Calculated properties

Q: What does a mean-field microkinetic model on optB88-vdW//rev-vdW-DF2 (worse than guessing on published processes) give for Ru thermal ALD on Ru(101̄1) with Ru(DMBD)(CO)₃ as the precursor and HCOOH as the co-reactant (doses: 10 Pa for 2 s then 100 Pa for 10 s, with 5 s purges, dmbd: 2,3-dimethylbutadiene) (remark: this model missed its lab check; the precursor already loosens a ligand as it lands; the model has no sink for the precursor's carbon, so any that stays limits growth; no sign that the precursor is stable)?
A: The top of the ALD temperature window over a 50 to 400 °C sweep is 400 °C.

Q: What does a mean-field microkinetic model on optB88-vdW//rev-vdW-DF2 (worse than guessing on published processes) give for thermal ALD of Rh on Rh(100) from Rh(MeCp)(chd), then HCOOH (doses: 10 Pa for 2 s then 100 Pa for 10 s, with 5 s purges, chd: 1,3-cyclohexadiene) (remark: this model missed its lab check; the model has no sink for the precursor's carbon, so any that stays limits growth; no sign that the precursor is stable)?
A: The top of the ALD temperature window over a 50 to 400 °C sweep is 400 °C.

Task: estimate the result of a mean-field microkinetic model on rev-vdW-DF2 (worse than guessing on published processes) for Ir thermal ALD on Ir(100) with Ir(CH₂CHCH₂)₃ as the precursor and H₂O as the co-reactant (doses: 10 Pa for 2 s then 100 Pa for 10 s, with 5 s purges) (remark: this model missed its lab check; the model has no sink for the precursor's carbon, so any that stays limits growth; no sign that the precursor is stable; rests on which adsorbates are assumed to crowd each other; the precursor may go on decomposing, so the real window may end far lower; the film may be impure).
Answer: top of the ALD temperature window over a 50 to 400 °C sweep 400 °C

Q: What does a mean-field microkinetic model on RPBE//rev-vdW-DF2 (worse than guessing on published processes) give for thermal ALD of NiSi on Ni/Si-terminated NiSi(010) (axes b < a < c) from NiCl₂, then SiH₂I₂ (doses: 10 Pa for 2 s then 100 Pa for 10 s, with 5 s purges) (remark: this model missed its lab check; growth may be false or begin too cold, as the functionals may put it too far downhill; growth from the precursor alone may be false; some by-products' volatility is assumed; saturation is unsure, as dense layers rebuild the surface; a dose's limit may be the assumed depth at some temperatures)?
A: The top of the ALD temperature window over a 50 to 400 °C sweep is 400 °C.

Task: estimate the result of a mean-field microkinetic model on RPBE//rev-vdW-DF2 (worse than guessing on published processes) for Mo thermal ALD on Mo(321) with Mo(C₆H₆)₂ as the precursor and O₃ as the co-reactant (doses: 10 Pa for 2 s then 100 Pa for 10 s, with 5 s purges) (remark: this model missed its lab check; the growth of metal is probably false, as such processes give oxides; every site acts as a step edge in the model; the precursor already loosens a ligand as it lands; the model has no sink for the precursor's carbon, so any that stays limits growth; no sign that the precursor is stable; saturation is unsure, as dense layers rebuild the surface; near this end, the outcome rests on a by-product's vapour pressure, which is very unsure; near this end, the lack of growth may be false, as a ligand can't leave in the model; near this end, a gap in growth may be false, as a full layer can jam in the model).
Answer: top of the ALD temperature window over a 50 to 400 °C sweep 350 °C